Task: estimate the PBE0-D3(BJ) result for the gas-phase reaction NbEtF4 → NbF4 + Et (remark: not checked against measurements).
Answer: bond dissociation enthalpy at 298 K 210.5 kJ/mol and reaction entropy at 298 K and 1 bar 185 J/(mol K)

Task: estimate the PBE0-D3(BJ) result for the gas-phase reaction Cu(nacnac)2 → Cu(nacnac) + nacnac (nacnac: N,N'-dimethyl-2,4-pentanediiminato) (remark: not checked against measurements).
Answer: bond dissociation enthalpy at 298 K 261.0 kJ/mol and reaction entropy at 298 K and 1 bar 230 J/(mol K)

Q: What does ωB97M(2)//PBE0-D3(BJ) give for the gas-phase reaction Hf(CF3)(NMe2)3 → Hf(NMe2)3 + CF3 (remark: not checked against measurements)?
A: The bond dissociation enthalpy at 298 K is 365.8 kJ/mol.

Q: What does r2SCAN-D4//PBE0-D3(BJ) give for the gas-phase reaction TeH(vinyl) → TeH + vinyl (remark: not checked against measurements; spin-orbit coupling is treated only roughly)?
A: The bond dissociation enthalpy at 298 K is 238.3 kJ/mol.

Task: estimate the ωB97M(2)//PBE0-D3(BJ) result for the gas-phase reaction IrCp(CO)(PH3) → IrCp(CO) + PH3 (remark: not checked against measurements; a ground state's spin is unsure).
Answer: bond dissociation enthalpy at 298 K 262.2 kJ/mol

Q: What does ωB97M(2)//PBE0-D3(BJ) give for the gas-phase reaction SbHCl2 → SbCl2 + H?
A: The bond dissociation enthalpy at 298 K is 258.6 kJ/mol.

Task: estimate the r2SCAN-D4//PBE0-D3(BJ) result for the gas-phase reaction W(CO)5(NMe3) → W(CO)5 + NMe3 (remark: this method missed its lab check).
Answer: bond dissociation enthalpy at 298 K 145.5 kJ/mol

Q: What does ωB97M-V//PBE0-D3(BJ) give for the gas-phase reaction Ta(OH)3 → Ta(OH)2 + OH (remark: not checked against measurements; spin-contaminated; a ground state's spin is unsure)?
A: The bond dissociation enthalpy at 298 K is 509.1 kJ/mol, the Gibbs energy of reaction at 298 K and 1 bar is 469 kJ/mol, the Gibbs energy of reaction at 500 K and 1 bar is 442 kJ/mol and the Gibbs energy of reaction at 700 K and 1 bar is 416 kJ/mol.

Q: What does ωB97M(2)//PBE0-D3(BJ) give for the gas-phase reaction InH3 → InH2 + H (remark: not checked against measurements)?
A: The bond dissociation enthalpy at 298 K is 301.5 kJ/mol.

Task: estimate the ωB97M-V//PBE0-D3(BJ) result for the gas-phase reaction GaCl3(NCMe) → GaCl3 + MeCN (NCMe: acetonitrile) (remark: this method missed its lab check).
Answer: bond dissociation enthalpy at 298 K 84.5 kJ/mol, Gibbs energy of reaction at 298 K and 1 bar 44 kJ/mol, Gibbs energy of reaction at 500 K and 1 bar 14 kJ/mol and Gibbs energy of reaction at 700 K and 1 bar -16 kJ/mol

Task: estimate the CCSD(T)//PBE0-D3(BJ) result for the gas-phase reaction InEtCl2 → InEtCl + Cl (remark: not checked against measurements).
Answer: bond dissociation enthalpy at 298 K 373.9 kJ/mol

Q: What does PBE0-D3(BJ) give for the gas-phase reaction RhCp(C2Me2)(CO) → RhCp(C2Me2) + CO (C2Me2: 2-butyne) (remark: not checked against measurements)?
A: The bond dissociation enthalpy at 298 K is 135.9 kJ/mol and the reaction entropy at 298 K and 1 bar is 156 J/(mol K).